We ran harmonic transition-state theory on optB88-vdW//rev-vdW-DF2 on the reaction Si2H6* → SiH3SiH2* + H* on Ir(211) precovered with 12.8 F per nm² (1.09 nm² cell) (remark: the same calculation in rev-vdW-DF2 missed its lab check on clean surfaces' barriers; the layer rearranges into a higher form than its reference, and a lower one may exist; a pose with a barely broken bond is lower; an adsorbed state may be short-lived; it may split as it lands; the barrier may be too low, as DFT didn't follow the whole path; an earlier saddle may be higher) and found that its log10 of the forward rate constant in s⁻¹ at 200 °C is 10.0, its log10 of the forward rate constant in s⁻¹ at 300 °C is 10.6 and its log10 of the forward rate constant in s⁻¹ at 400 °C is 11.0.
When SiH3CH3 adsorbed on Si-terminated C54-TiSi2(111) precovered with 3.9 (Cp) per nm² (simulation cell of 1.82 nm² in the surface plane) is calculated with optB88-vdW//rev-vdW-DF2 (remark: the same calculation in rev-vdW-DF2 missed its lab check on clean surfaces; the layer has a lower arrangement that the search missed; the clean surface's cell may differ in width; it binds differently on the clean surface), the ΔE_ads relative to the clean surface (positive = weaker adsorption) is -0.01 eV.
We ran B3LYP-D4/C-PCM with no outer waters on aqueous [Te(H3SiO4)(OH)3] (seesaw, singlet, ligand bound by 1 O, protonated at O ×3; ligand, in any protonation state: silicate) and found that its largest harmonic wavenumber is 3813 cm-1.
When F at the N position next to Al at the Ga position in wurtzite gallium nitride (charge +1, spin 1/2, about Cs symmetry, nucleus: F with 1 Al at 1.81 Å, part of the defect, 2.66 Å from the atom with the most spin) is calculated with PBEsol on HSE06 geometries (remark: this charge is never the stable one; in a test radical the isotropic part was over 25% off the all-electron value), the ¹⁹F isotropic hfc constant is 1424 MHz and the ¹⁹F dipolar hyperfine coupling T (A∥ = A_iso + 2T) is 83.7 MHz.
We ran transition-state theory on r2SCAN+rVV10 on the etch step (*Si)2SiI2 → the surface without it + SiI2(g) (SiI2 leaving; once the site has reacted with 1 HI) on Si(111) with a monolayer of H (one on each outermost Si atom) (periodic slab with a lateral area of 1.15 nm²) (remark: this method missed its lab check on barriers; the products lie above the transition state; the saddle may be that of another motion) and found that its log10 of the first-order rate constant (s⁻¹) for crossing the reaction barrier at 25 °C is -26.3, its log10 of the first-order rate constant (s⁻¹) for crossing the reaction barrier at 250 °C is -9.0 and its log10 of the first-order rate constant (s⁻¹) for crossing the reaction barrier at 600 °C is 0.2.
We ran RPBE//rev-vdW-DF2 on SiH2I on the Si-terminated CoSi2(111) surface with a precoverage of 3.4 EtCp per nm² (simulation cell of 1.49 nm² in the surface plane) (remark: the same calculation in rev-vdW-DF2 missed its lab check on clean surfaces; the layer rearranges into a higher form than its reference, and a lower one may exist; the layer has a lower arrangement that the search missed) and found that its formation energy (gas-phase references: SiH4, HI, H2) is -0.64 eV.
We ran r2SCAN + T-matrix and Boltzmann transport on K at the Ga position in beta-gallium oxide (octahedral Ga position, defect charge -2, N_defect = 1 x 10^20 cm^-3, carrier scattering of phonons omitted) (remark: this method missed its lab check on dopants that give free carriers; the defect's scattering is probably a little low; the longest shear waves are probably too slow) and found that its average defect scattering rate of 1 THz phonons from the force-constant difference alone is 0.88 ns⁻¹.
We ran HSE06 ΔSCF on r2SCAN geometries on an O atom (neighbours Zn at 1.89 Å (which has 4 O), Zn at 1.94 Å (3 O), In at 2.08 Å (5 O); 2.73 Å from the defect) at an O vacancy with one H 3.0 Å away (charge -1; as H on metal; the missing O was bonded to 1 In and 3 Zn; the metals nearest to the vacant site are Zn at 1.4 Å, Zn at 1.5 Å, In at 2.1 Å, Zn at 2.5 Å and Zn at 3.2 Å) in amorphous In-Zn oxide (In:Zn = 1:3) (remark: not checked against measurements; a learned potential made the glass; it may ionize in a larger cell; metals trap two of the electrons, and in HSE06 such forms are almost never as stable as charge +1; without the cell's charged background, about 0.2 eV higher per unit of positive charge) and found that its O 1s core-level binding energy shift relative to the O average in the defect-free film is -0.93 eV.